Formula; System; Method; Remark; Result
amorphous InGaZnO_x (In/Ga/Zn molar ratio 3/1/2); "In atom (with a share of the trapped electrons; neighbours O at 2.19, 2.19 and 2.23 Å; H at 2.33 Å; nearest metal In at 3.02 Å; 2.1 Å from the defect) at an O vacancy holding one H (charge -1; as H on metal; the missing O was bonded to 2 In, 1 Ga and 1 Zn; nearest metals Zn at 1.9 Å, Ga at 2.0 Å, In at 2.1 Å, In at 2.4 Å and Ga at 3.4 Å)"; LAK ΔSCF on r2SCAN geometries; "not checked against measurements; a learned potential made the glass; it may ionize in a larger cell; metals trap two of the electrons, and in HSE06 such forms are almost never as stable as charge +1; without the cell's charged background, about 0.2 eV higher per unit of positive charge"; XPS chemical shift ΔE_b of the In 3d level relative to its mean in the defect-free film -0.38 eV
amorphous InGaZnO4 of low density (5.53 g/cm³); "In atom (with a share of the trapped electrons; neighbours O at 2.10, 2.36, 2.55 and 2.60 Å; nearest metal In at 3.32 Å; 1.81 Å from the defect) at an O vacancy (charge 0; the missing O was bonded to 3 In; nearest metals In at 1.8 Å, In at 2.3 Å, In at 2.3 Å, Ga at 3.6 Å and Zn at 3.6 Å)"; LAK ΔSCF on r2SCAN geometries; "not checked against measurements; a learned potential made the glass"; XPS chemical shift ΔE_b of the In 3d level relative to its mean in the defect-free film -0.62 eV
amorphous InGaZnO_x (In/Ga/Zn molar ratio 2/1/2); "In atom (neighbours O at 2.06, 2.08, 2.13, 2.20 and 2.28 Å; nearest metal Zn at 3.10 Å; 2.53 Å from the defect) at interstitial H (charge +1; as a hydroxyl; nearest metals In at 2.5 Å, Zn at 2.7 Å, In at 2.8 Å, Ga at 2.9 Å and In at 3.1 Å)"; LAK ΔSCF on r2SCAN geometries; "not checked against measurements; a learned potential made the glass; without the cell's charged background, about 0.2 eV higher per unit of positive charge"; XPS chemical shift ΔE_b of the In 3d level relative to its mean in the defect-free film 0.40 eV
amorphous InGaZnO_x (In/Ga/Zn molar ratio 2/1/1); "In atom (with a share of the trapped electrons; neighbours O at 2.11, 2.12 and 2.21 Å; nearest metal Zn at 2.66 Å; 4.05 Å from the defect) at interstitial H (charge -1; as a hydroxyl; nearest metals Zn at 2.5 Å, Zn at 2.6 Å, In at 2.6 Å, In at 2.8 Å and Ga at 2.8 Å)"; LAK ΔSCF on r2SCAN geometries; "not checked against measurements; a learned potential made the glass; metals trap two of the electrons, and in HSE06 such forms are almost never as stable as charge +1; includes a lasting rearrangement of the glass; without the cell's charged background, about 0.2 eV higher per unit of positive charge"; XPS chemical shift ΔE_b of the In 3d level relative to its mean in the defect-free film -0.16 eV
amorphous InGaZnO_x (In/Ga/Zn molar ratio 4/2/3); "metal with a share of the trapped electrons at an O vacancy holding one H (charge -1; with two electrons trapped on metals)"; HSE06 ΔSCF on r2SCAN geometries; "not checked against measurements; a learned potential made the glass; without the cell's charged background, about 0.2 eV higher per unit of positive charge; most sites may ionize in a larger cell; some sites include a lasting rearrangement of the glass; most sites are probably less stable than at charge +1"; "mean In 3d core-level binding-energy shift over 18 In sites (relative to the In mean in the defect-free film) -0.44 eV; lowest In 3d chemical shift from the mean indium binding energy in the defect-free film (18 sites where the atom is indium) -1.13 eV; highest In 3d core-level shift among 18 In sites, relative to the mean In 3d binding energy of the defect-free film 0.19 eV; average In 3d chemical shift for indium bonded to 3 O (6 sites, relative to the mean indium binding energy in the defect-free film) -0.54 eV; In 3d core-level shift (CLS) from the mean In 3d binding energy of the defect-free film, averaged over the 3 sites with 3 O and 1 H nearest neighbours -0.14 eV; average In 3d chemical shift for indium bonded to 4 O (7 sites, relative to the mean indium binding energy in the defect-free film) -0.40 eV"
amorphous In-Ga oxide (In:Ga = 3:1); "metal with a share of the trapped electrons at an O vacancy holding one H (charge -1; with two electrons trapped on metals)"; LAK ΔSCF on r2SCAN geometries; "not checked against measurements; a learned potential made the glass; without the cell's charged background, about 0.2 eV higher per unit of positive charge; most sites may ionize in a larger cell; some sites include a lasting rearrangement of the glass; most sites are probably less stable than at charge +1"; "mean In 3d core-level binding-energy shift over 11 In sites (relative to the In mean in the defect-free film) -0.49 eV; lowest In 3d chemical shift from the mean indium binding energy in the defect-free film (11 sites where the atom is indium) -0.84 eV; highest In 3d core-level shift among 11 In sites, relative to the mean In 3d binding energy of the defect-free film 0.23 eV"
amorphous form of In2O3; "In atom (neighbours O at 2.09, 2.12, 2.20 and 2.20 Å; H at 1.73 Å; nearest metal In at 3.07 Å; 1.73 Å from the defect) at interstitial H (charge -1; as H on metal; nearest metals In at 1.7 Å, In at 2.0 Å, In at 3.0 Å, In at 3.1 Å and In at 3.1 Å)"; r2SCAN ΔSCF; "not checked against measurements; a learned potential made the glass; usually not the lowest form at this charge; includes a lasting rearrangement of the glass; without the cell's charged background, about 0.2 eV higher per unit of positive charge"; XPS chemical shift ΔE_b of the In 3d level relative to its mean in the defect-free film 0.23 eV
amorphous In-Zn-O with In:Zn = 1:5; "In atom (neighbours O at 2.12, 2.17, 2.20 and 2.33 Å; H at 1.73 Å; nearest metal Zn at 3.02 Å; 1.73 Å from the defect) at an O vacancy holding one H (charge -1; as H on metal; the missing O was bonded to 3 In; nearest metals In at 2.1 Å, In at 2.1 Å, In at 2.3 Å, In at 3.5 Å and Zn at 3.5 Å)"; r2SCAN ΔSCF; "not checked against measurements; a learned potential made the glass; it may ionize in a larger cell; metals trap two of the electrons, and in HSE06 such forms are almost never as stable as charge +1; without the cell's charged background, about 0.2 eV higher per unit of positive charge"; XPS chemical shift ΔE_b of the In 3d level relative to its mean in the defect-free film -0.05 eV
amorphous InGaZnO_x (In/Ga/Zn molar ratio 4/1/1); "In atom (neighbours O at 2.06, 2.08, 2.09, 2.23 and 2.24 Å; nearest metal Zn at 3.21 Å; 2.33 Å from the defect) at an O vacancy (charge +2; the missing O was bonded to 2 In, 1 Ga and 1 Zn; nearest metals Ga at 2.3 Å, In at 2.3 Å, In at 2.5 Å, Zn at 2.7 Å and In at 3.6 Å)"; r2SCAN ΔSCF; "not checked against measurements; a learned potential made the glass; includes a lasting rearrangement of the glass; without the cell's charged background, about 0.2 eV higher per unit of positive charge"; XPS chemical shift ΔE_b of the In 3d level relative to its mean in the defect-free film 0.04 eV
amorphous InGaZnO_x (In/Ga/Zn molar ratio 1/3/6); "In atom (neighbours O at 2.15, 2.18, 2.18, 2.18, 2.27 and 2.42 Å; nearest metal Zn at 3.14 Å; 2.69 Å from the defect) at interstitial H (charge +1; as a hydroxyl; nearest metals Zn at 2.5 Å, Zn at 2.7 Å, In at 2.7 Å, Zn at 2.7 Å and Ga at 2.8 Å)"; LAK ΔSCF on r2SCAN geometries; "not checked against measurements; a learned potential made the glass; includes a lasting rearrangement of the glass; without the cell's charged background, about 0.2 eV higher per unit of positive charge"; XPS chemical shift ΔE_b of the In 3d level relative to its mean in the defect-free film 0.71 eV
amorphous In-Ga-O with In:Ga = 1:1; "In atom (neighbours O at 2.13, 2.22, 2.30, 2.36, 2.36 and 2.54 Å; H at 1.95 Å; nearest metal Ga at 3.19 Å; 1.95 Å from the defect) at an O vacancy holding two H (charge 0; as two H on metals; the missing O was bonded to 1 In and 2 Ga; nearest metals Ga at 1.9 Å, Ga at 2.0 Å, In at 2.2 Å, In at 3.2 Å and Ga at 3.2 Å)"; HSE06 ΔSCF on r2SCAN geometries; "not checked against measurements; a learned potential made the glass"; XPS chemical shift ΔE_b of the In 3d level relative to its mean in the defect-free film 0.24 eV
amorphous In-Zn-O with In:Zn = 1:1; random atom, in the absence of defects; r2SCAN ΔSCF; "not checked against measurements; a learned potential made the glass"; "In 3d ⟨ΔE_b⟩ over 8 sites (zero at the mean In binding energy of the film without defects) 0.18 eV; lowest In 3d core-level shift among 8 sites, relative to the mean In 3d binding energy of the defect-free film -0.24 eV; In 3d core-level binding energy shift relative to the In average in the defect-free film (maximum over 8 sites) 0.62 eV; site-to-site variation (1σ) in the In 3d core-level shift across 8 sites 0.30 eV; average In 3d chemical shift for indium bonded to 5 O (3 sites, relative to the mean indium binding energy in the defect-free film) 0.13 eV; average In 3d chemical shift for indium bonded to 6 O (5 sites, relative to the mean indium binding energy in the defect-free film) 0.21 eV"
amorphous InGaZnO_x (In/Ga/Zn molar ratio 10/1/1); "In atom (with a share of the trapped electrons; neighbours O at 2.12, 2.15 and 2.16 Å; nearest metal In at 2.87 Å; 1.53 Å from the defect) at an O vacancy (charge 0; the missing O was bonded to 3 In; nearest metals In at 1.5 Å, In at 1.9 Å, In at 2.6 Å, In at 3.0 Å and In at 3.5 Å)"; r2SCAN ΔSCF; "not checked against measurements; a learned potential made the glass"; XPS chemical shift ΔE_b of the In 3d level relative to its mean in the defect-free film 0.18 eV
amorphous InGaZnO_x (In/Ga/Zn molar ratio 1/1/4); "metal with a share of the trapped electrons at an O vacancy holding one H (charge -1; with two electrons trapped on metals)"; LAK ΔSCF on r2SCAN geometries; "not checked against measurements; a learned potential made the glass; without the cell's charged background, about 0.2 eV higher per unit of positive charge; most sites may ionize in a larger cell; some sites include a lasting rearrangement of the glass; most sites are probably less stable than at charge +1"; "mean In 3d core-level binding-energy shift over 8 In sites (relative to the In mean in the defect-free film) -0.50 eV; lowest In 3d chemical shift from the mean indium binding energy in the defect-free film (8 sites where the atom is indium) -0.97 eV; highest In 3d core-level shift among 8 In sites, relative to the mean In 3d binding energy of the defect-free film -0.01 eV; mean Zn 2p core-level binding-energy shift over 10 Zn sites (relative to the Zn mean in the defect-free film) -0.04 eV; lowest Zn 2p chemical shift from the mean zinc binding energy in the defect-free film (10 sites where the atom is zinc) -0.34 eV; highest Zn 2p core-level shift among 10 Zn sites, relative to the mean Zn 2p binding energy of the defect-free film 0.37 eV"
amorphous InGaZnO_x (In/Ga/Zn molar ratio 2/2/1); "In atom (neighbours O at 2.09, 2.10 and 2.17 Å; H at 1.75 Å; nearest metal In at 3.42 Å; 1.75 Å from the defect) at interstitial H (charge -1; as H on metal; nearest metals In at 1.7 Å, In at 3.1 Å, In at 3.2 Å, Ga at 3.4 Å and Ga at 3.5 Å)"; r2SCAN ΔSCF; "not checked against measurements; a learned potential made the glass; usually not the lowest form at this charge; includes a lasting rearrangement of the glass; without the cell's charged background, about 0.2 eV higher per unit of positive charge"; XPS chemical shift ΔE_b of the In 3d level relative to its mean in the defect-free film -0.05 eV
amorphous InGaZnO_x (In/Ga/Zn molar ratio 3/1/1); "In atom (neighbours O at 2.06, 2.08, 2.14, 2.18 and 2.28 Å; nearest metal In at 3.22 Å; 2.65 Å from the defect) at interstitial H (charge +1; as a hydroxyl; nearest metals Ga at 2.5 Å, Zn at 2.6 Å, In at 2.7 Å, In at 2.9 Å and In at 3.1 Å)"; LAK ΔSCF on r2SCAN geometries; "not checked against measurements; a learned potential made the glass; without the cell's charged background, about 0.2 eV higher per unit of positive charge"; XPS chemical shift ΔE_b of the In 3d level relative to its mean in the defect-free film 0.43 eV